Compound, Space group, System, Method, Remark, Result
NiSi, "Pnma, No. 62", "off-center N_Ni paired with off-center O_Ni, MnP-type lattice, 96-site supercell, 2.45 Å apart on sites 2.65 Å apart, with 1 host neighbour(s) in common, N next to 4 Si, O next to 3 Si", DFT (r2SCAN), -, shortest oxygen-silicon distance 1.76 Å; offset Δr(O) from the lattice site 1.41 Å
β-Si3N4(0001) with a mixed termination of 6.0 NH2 nm⁻² and 6.0 NH nm⁻², -, "etch step (*N)2(*NH)Si(OCH3) + HF(g) → (*N)2SiF(OCH3)···*NH2 (HF adding across the Si-N back bond (to *NH)), lateral cell size: 1.50 nm²", transition-state theory on HSE06-D3(BJ)//r2SCAN+rVV10, r2SCAN+rVV10 missed its lab check on barriers, common logarithm of the rate coefficient in s⁻¹ for crossing the barrier from the adsorbed state at 25 °C -14.8; common logarithm of the rate coefficient in s⁻¹ for crossing the barrier from the adsorbed state at 250 °C -3.1; common logarithm of the rate coefficient in s⁻¹ for crossing the barrier from the adsorbed state at 600 °C 3.1
cleavage of AlClI* into AlCl* + I* on a D0₂₃ ZrAl3(110) slab terminated by Al, -, -, RPBE//rev-vdW-DF2, -, forward activation barrier from the adsorbed reactant 0.10 eV
"Ir(100) slab, initially bare, with O surface coverage of 3.4 atoms per square nanometre", -, "reaction O(g) → O(surface), in-plane supercell area: 1.18 nm2", rev-vdW-DF2//r2SCAN+rVV10, r2SCAN+rVV10 missed its lab check, average reaction energy from zero to this coverage -5.19 eV
adsorbate-free InAs(110), -, "etch step HF(g) → F (on 1 In) + H (on 1 As) (HF splitting its H-F bond, starting over In and As), lateral cell size: 1.57 nm²", HSE06-D3(BJ)//r2SCAN+rVV10, not checked against measurements, "E_a (from the adsorbed state) 0.56 eV; E_TS (relative to separated reactants) 0.06 eV; backward activation energy E_a,b 0.35 eV"
reaction Ni(CH3CH(CH2)CH3)Cl* + H* → NiCl* + CH3CH(CH3)CH3* on Al-terminated NiAl(100), -, -, rev-vdW-DF2, -, Ni-C bond length in the transition state (breaking bond) 2.07 Å; C···H distance in the TS geometry (bond making) 1.62 Å; modulus of the imaginary harmonic frequency of the transition structure on a rigid slab 902 cm^-1; total net Bader charge of the adsorbed species in the TS geometry -2.08 e; ΔE_ZPE‡ for the forward reaction 0.05 eV
vacuum-separated HfO2 (010) slab containing 6 cation planes and constructed from the non-centrosymmetric orthorhombic structure (space group Pca2_1), -, "polar axis ∥ c, 2 O removed and 2 NH put in instead at each surface of a 26 Å² cell", PBEsol on r2SCAN+rVV10 geometries, not checked against measurements; the bare film is only metastable, "substitution energy relative to the clean slab, per O replaced by NH, with NH3 as reactant and H2O as by-product (negative if exothermic) 0.765 eV"
cleavage of the Si–O bond in Si(OH)3-OH by aqueous HF, -, "4 added explicit waters, c(etchant) = 1 mol/L, along the associative path", PBE0-D3(BJ)/SMD//B3LYP-D4, this method missed its lab check, Gibbs free energy of activation ΔG‡ at 25 °C for the greatest climb from the reactants or any previously reached minimum 60.1 kJ mol⁻¹; decadic logarithm of the Eyring–Polanyi rate per bond in s⁻¹ at 25 °C with etchant at 1 mol dm⁻³ 2.3
Pd at the (11-22)[1-100] symmetric tilt grain boundary in hcp Ru, -, "substituting on the most open Ru site, one solute atom per 0.95 nm²", DFT (r2SCAN), this method missed its lab check, E_seg vs. substitutional solute in bulk Ru (E_seg < 0: segregation favored) -0.25 eV
organosilica glass (SiCOH) with Si:CH3 = 3:1 (model composition Si30C10O55H30), -, "reaction Si-O + HBr → Si-Br + H-O of one molecule with one Si-O bond, single typical site: bond length 1.62 Å, Si under attack with 4 O neighbors, departing O with 2 Si neighbors and a bond angle of 137°", r2SCAN on r2SCAN+rVV10 geometries, "barely checked against measurements; the glass is a bond-switching model; probably about 0.2 eV too low, to judge by coupled cluster on molecules; the attacked bond doesn't fully break", E_TS (vs. free gas + empty glass) 1.68 eV; transition-state energy above the molecule's lowest state beside the bond 1.41 eV
exchange reaction Hf(CH3)F3(g) + Al(CH3)3(g) → Hf(CH3)2F2(g) + Al(CH3)2F(g), -, -, collision-limit rate theory on PBE0-D3(BJ)//ωB97X-D3(BJ), "not checked against measurements; no saddle was found, and the real rate may be far lower; the pair may be trapped as a complex", upper bound on log10 k_HPL at 100 °C (k in cm³/molecule/s) -12.1; upper bound on log10 k_HPL at 200 °C (k in cm³/molecule/s) -11.3; upper bound on log10 k_HPL at 300 °C (k in cm³/molecule/s) -10.8; upper bound on log10 k_HPL at 400 °C (k in cm³/molecule/s) -10.5
"the aqueous cleavage of the Sn-O bond of Sn(OH)3-OIn(OH)2(H2O) (a cluster model of an oxide of In, Ga, Zn or Sn, such as IGZO or ITO) by HCl", -, "3 further explicit waters, etchant at 1 mol/L, its parts already together, a path on which the metal first binds the new group", LC-ωPBE-D3(BJ)/SMD//B3LYP-D4, "this method missed its lab check; the change with temperature is unreliable; the metal has fewer neighbors than in many solids, so may react far more easily than its film; the metal may hold too few waters; ωB97M-V's barriers on metals are below measured ones; forms with a further bridge, which can be much lower, were left out", log10 of the Eyring rate constant per bond (s⁻¹) at 80 °C and 1 M preassociated etchant 5.2
otherwise H-terminated (110) face of diamond, -, "reaction SiH3* → SiH2* + H* (decomposition of an adsorbed fragment; the group's H moves to a surface C atom that is bonded to its site) at two bonded surface atoms (C-SiH3 and bare C), computational cell spanning 1.07 nm^2", r2SCAN+rVV10, the reference surface relaxed to a lower form, saddle-point distance R(H···C) of the bond formed in the reaction 1.53 Å; saddle-point distance R(Si···H) of the bond broken in the reaction 1.69 Å; lower bound on the imaginary frequency of the transition state 1555 cm^-1
gaseous PtCl3, -, name: platinum trichloride, binary-encounter-Bethe (BEB) theory on G0W0 levels//ωB97X-D3(BJ), not checked against measurements, Maxwellian-averaged ionization rate coefficient at an electron temperature of 2 eV 3.3e-16 m³/s; Maxwellian-averaged ionization rate coefficient at an electron temperature of 3 eV 3.1e-15 m³/s; Maxwellian-averaged ionization rate coefficient at an electron temperature of 5 eV 2.2e-14 m³/s; Maxwellian-averaged ionization rate coefficient at an electron temperature of 10 eV 1.1e-13 m³/s
amorphous In-Ga-Zn oxide (In:Ga:Zn = 1:1:4), -, hydroxyl's O at interstitial H (charge +1), r2SCAN ΔSCF, a learned potential made the glass; most sites include a lasting rearrangement of the glass, 1-standard-deviation spread of the O 1s XPS chemical shift over 23 sites 0.48 eV
alpha-GeSe, Pnma, Sc on Ge's site, r2SCAN+rVV10 with HSE06 band edges, such peaks were too low in GaN; this method missed its lab check on levels, "E_em (radiative h⁺ capture, initial charge -1) 0.55 eV"
ceria (CeO2), -, "Sc replacing Ce (ScCe), net magnetization 3 μB (q = +2), 2 μB (q = +1)", DD-r2SCAN, the same atoms are lower as another defect, total mass-weighted distortion ΔQ (+2/+1) 2.92 amu^½ Å; peak atomic displacement for the +2/+1 charge-state pair 0.32 Å
"ZrO2:(Al,H) in the polar Pca2₁ phase, 6.25% cation-site Al and 3.12% anion-site H", -, "stress-free cell, one SQS of composition Zr30Al2O62H2, uniform +P to -P reversal, polar ↔ spacer layers", DFT (LDA), the same calculation in r2SCAN+rVV10 missed its lab check; real films switch at far lower fields, "intrinsic coercive field from max. dE/dP along the path, forward switching 8.5 MV/cm; intrinsic E_c from the steepest slope of the path (backward) 6.0 MV/cm"
4H-SiC, -, "Se replacing C (SeC), 4H polytype, charge +1, spin 1/2, on the hexagonal site of C, about Cs symmetry, nucleus: Si with 3 C at 1.84 Å and 1 Se at 2.35 Å, with the most spin", hybrid DFT (HSE06), -, spin density integrated over the atom's Voronoi cell 0.254 electrons; s contribution to the site's PAW-sphere spin magnetisation 0.009 electrons; atomic p spin population ρ_p (PAW sphere) 0.095 electrons; atomic d spin population ρ_d (PAW sphere) 0.018 electrons
diamond-cubic Ge, -, "substitutional Co (CoGe), at the measured lattice, charge 0, spin 1/2, about C3v symmetry, nucleus: Ge with 1 Co at 2.38 Å and 3 Ge at 2.44 to 2.47 Å, 2.38 Å from the atom with the most spin, mean of 3 alike", PBEsol on HSE06 geometries, another electronic state than HSE06's; may be spin-contaminated, spin density integrated over the atom's Voronoi cell -0.009 electrons
La_Al near the a-Al2O3/a-InGa3Zn2O8 interface, -, "0.4 Å into the amorphous InGa3Zn2O8 from interface 1, at a site bonded to 5 O, Fermi level at the VBM of amorphous InGa3Zn2O8, against double hcp La and fcc Al", DFT (r2SCAN), one site in one model; includes a wider rearrangement of the stack; not converged with the cell's size; not checked against measurements, "ΔE_f, charge state +2 -0.08 eV"
AlSb, F-43m, "La on Al's site, neutral, La relaxed off the site, like an interstitial beside a vacancy", PBEsol (partly with r2SCAN force constants) + T-matrix, not checked against measurements, "ν_res, lowest resonant scattering frequency of phonons, sharp or broad, from phase shifts 1.1 THz"
amorphous indium-zinc oxide (1:5 In:Zn), -, "Zn atom (with a share of the trapped electrons; neighbours O at 1.98, 2.00 and 2.18 Å; nearest metal Zn at 2.46 Å; 1.67 Å from the defect) at an O vacancy (charge 0; the missing O was bonded to 4 Zn; nearest metals Zn at 1.7 Å, Zn at 1.7 Å, Zn at 1.8 Å, Zn at 2.4 Å and Zn at 3.2 Å)", HSE06 on r2SCAN geometries, such values missed their lab check; a learned potential made the glass, C_Q (e²qQ/h) of ⁶⁷Zn 20.1 MHz; EFG asymmetry parameter η 0.49
B_i beneath the ferromagnetic Ni(100) surface, -, "B coverage of 1.8 atoms/nm², most favorable site at most 2.15 Å beneath the surface", rev-vdW-DF2, a host atom moved far off its site, "B vibrational frequency (lowest of three modes, frozen lattice) 426 cm^-1; wavenumber ν̃ of the second highest of three localised boron vibrations in a static lattice 525 cm^-1; B local vibrational mode (LVM) frequency, highest of three, host frozen 641 cm^-1"